DFT results

When splitting of BH₂OC(CH₃)(CHC(CH₃)(O))* on Ru(101̄1) into co-product adsorbates acetylacetonate (acac*) and BH₂* (acac: acetylacetonate) is calculated with harmonic transition-state theory on optB88-vdW//rev-vdW-DF2 (remark: the same calculation in rev-vdW-DF2 missed its lab check on barriers), the log10 of the forward rate constant in s⁻¹ (200 °C) is 4.2, the log10 of the forward rate constant in s⁻¹ (300 °C) is 5.7, the log10 of the forward rate constant in s⁻¹ (400 °C) is 6.7, the log10 of the backward rate constant in s⁻¹ (300 °C, per site at unit coverages) is 3.7 and the log10 of the reaction probability per collision from the gas (300 °C) is 0.0. We ran harmonic transition-state theory on RPBE//rev-vdW-DF2 on the reaction Ti(N(CH3)2)(NH2)* → Ti(N(CH3)2)* + NH2* on N/Ti-terminated TiN(100) (remark: the saddle has no imaginary mode on a rigid slab) and found that its log10 of the forward rate constant in s⁻¹ (200 °C) is -9.5, its log10 of the forward rate constant in s⁻¹ (300 °C) is -5.6, its log10 of the forward rate constant in s⁻¹ (400 °C) is -2.9 and its log10 of the backward rate constant in s⁻¹ (300 °C, per site at unit coverages) is 9.1.